{"compound": "BaPb4Te5", "space_group": "Immm", "method": "LDA", "calculated band gap [eV]": 1.09}
{"compound": "Si2H2Cl4", "space_group": "P21/c", "method": "HSE06+D3", "calculated band gap [eV]": 5.85}
{"compound": "MgCdTe2", "space_group": "Amm2", "system": "under uniaxial strain of +2% in the [010] direction", "method": "WC", "calculated band gap [eV]": 1.23}
{"compound": "MnPt2Co3", "space_group": "C2/m", "method": "HISS", "calculated band gap [eV]": 0.00}
{"compound": "Ti4Mo3", "space_group": "Cm", "system": "-1% isotropic strain within the (010) plane", "method": "HSE06", "calculated band gap [eV]": 0.00}
{"compound": "Pt5CdSi", "space_group": "P4/mmm", "method": "PBEsol", "calculated band gap [eV]": 0.00}
{"compound": "Al7P4Sb3", "space_group": "R3", "method": "TPSSh", "calculated band gap [eV]": 1.83}
{"compound": "TiSHCl", "space_group": "R3m", "system": "+1.6% biaxial strain in the (0001) plane, other dimensions held", "method": "B1WC", "calculated band gap [eV]": 2.19}
{"compound": "SnGeO4", "space_group": "I-4", "method": "HSE06", "calculated band gap [eV]": 4.71}
{"compound": "Mg3Zn2Se2Te3", "space_group": "Imm2", "method": "HSE06", "calculated band gap [eV]": 2.65}
{"compound": "Cd4HgSe2Te3", "space_group": "R3m", "system": "at 4 gigapascals", "method": "GAM", "remark": "doubtful: the gap is so narrow that the bands may be crossed or inverted", "calculated band gap [eV]": 0.09}
{"compound": "CaAg2Si2", "space_group": "I4/mmm", "system": "-1.2% biaxial strain in the (100) plane", "method": "HSE06", "calculated band gap [eV]": 0.00}
{"compound": "C18H4F4N4S4", "space_group": "P-1", "system": "at 1.5 gigapascals", "method": "HISS", "calculated band gap [eV]": 2.00}
{"compound": "Mn2CoAl", "space_group": "F-43m", "system": "+1.5% isotropic strain within the (110) plane", "method": "SCAN", "calculated band gap [eV]": 0.00}
{"compound": "Bi3SbS3", "space_group": "P21/m", "method": "LDA", "calculated band gap [eV]": 0.63}
{"compound": "TiMo4Co", "space_group": "C2/m", "system": "in the TiMo4Al lattice", "method": "r2SCAN", "calculated band gap [eV]": 0.00}